When BiCuOS (P4/nmm) is calculated with HSE, the cell volume per atom is 16.0 Å³ per atom.
We ran r²SCAN on AgZn2InTe4 (I-42m) and found that its electronic dielectric permittivity ε_el (r2SCAN meta-GGA) is 8.73.